[DFT (r2SCAN)] monoclinic Na3CuTa4O12 (Pm): net magnetic moment μ = 0.00 μ_B/atom
[DFT (r2SCAN)] Ca2PbTiO6 (P21/c): net magnetic moment μ = 0.00 μ_B/atom
[DFT (r2SCAN)] hexagonal Hf5Zr3Ti (P63/mcm): net magnetic moment μ = 0.00 μ_B/atom
[DFT (r2SCAN)] rock-salt ZnS (Fm-3m): net magnetic moment μ = 0.00 μ_B/atom
[DFT (PBEsol)] inverse perovskite Ca3SnO: net magnetic moment μ = 0.00 μ_B/atom
[DFT (r2SCAN)] tetragonal HgZnSnO4 (P4122): net magnetic moment μ = 0.00 μ_B/atom
[DFT (r2SCAN)] Sc2AlO (P63/mmc): net magnetic moment μ = 0.00 μ_B/atom
[DFT (r2SCAN)] Mn7Fe2Co3Ni6 (P4/mmm): net magnetic moment μ = 2.40 μ_B/atom
[DFT (r2SCAN)] orthorhombic Ti8Ga4N (Pmmm) (remark: the magnetic order is undecided): net magnetic moment μ = 0.34 μ_B/atom
[DFT (r2SCAN)] BeZn2P2 (P42/nmc): net magnetic moment μ = 0.00 μ_B/atom
[DFT (PBEsol)] orthorhombic Ta2CoNiB2 (Pmc21): net magnetic moment μ = 0.00 μ_B/atom
[DFT (r2SCAN)] orthorhombic ordered In0.75Ga0.25N (Pmn21): net magnetic moment μ = 0.00 μ_B/atom
[DFT (r2SCAN)] rhombohedral Ti2GaN (R-3m): net magnetic moment μ = 0.00 μ_B/atom
[DFT (r2SCAN)] triclinic Na4TeO5 (P-1): net magnetic moment μ = 0.00 μ_B/atom
[r²SCAN+rVV10] Nb3N2 (P63/mmc): net magnetic moment μ = 0.00 μ_B/atom
[DFT (r2SCAN)] orthorhombic PrNi4Ga (Cmmm) (remark: 4f moments left out): net magnetic moment μ = 0.00 μ_B/atom
[DFT (r2SCAN)] Ta7C3 (P63): net magnetic moment μ = 0.00 μ_B/atom
[DFT (r2SCAN)] cubic MnFe5Rh2 (Pn-3m): net magnetic moment μ = 2.50 μ_B/atom
[DFT (r2SCAN)] Zr6Hg2O (Fm-3m): net magnetic moment μ = 0.00 μ_B/atom
[DFT (r2SCAN)] hexagonal TiV3Os3C2 (P63mc): net magnetic moment μ = 0.00 μ_B/atom
[DFT (r2SCAN)] trigonal MoAl (P-3m1): net magnetic moment μ = 0.00 μ_B/atom
[DFT (r2SCAN)] rhombohedral Hf2TaN (R-3m): net magnetic moment μ = 0.00 μ_B/atom
[r²SCAN+rVV10] MgHgTe2 (I-42d): net magnetic moment μ = 0.00 μ_B/atom
[DFT (r2SCAN)] Ti5SnN2 (Cmmm): net magnetic moment μ = 0.00 μ_B/atom
[DFT (r2SCAN)] monoclinic Ca2Hf3O8 (C2/m): net magnetic moment μ = 0.00 μ_B/atom
[DFT (r2SCAN)] hexagonal Hf4Ta2GaC5 (P63/mmc): net magnetic moment μ = 0.00 μ_B/atom
[DFT (r2SCAN)] V5AlC2 (Immm): net magnetic moment μ = 0.00 μ_B/atom
[DFT (r2SCAN)] W2Mn3Ge (P63/mmc): net magnetic moment μ = 0.00 μ_B/atom
[DFT (r2SCAN)] cubic LiHf3Re2 (Fd-3m): net magnetic moment μ = 0.00 μ_B/atom
[DFT (r2SCAN)] tetragonal W4Cr (I4/mmm): net magnetic moment μ = 0.00 μ_B/atom
[DFT (r2SCAN)] Ni3InSn (R-3m): net magnetic moment μ = 0.00 μ_B/atom
[DFT (r2SCAN)] eta-carbide-type Hf4Ni2O: net magnetic moment μ = 0.00 μ_B/atom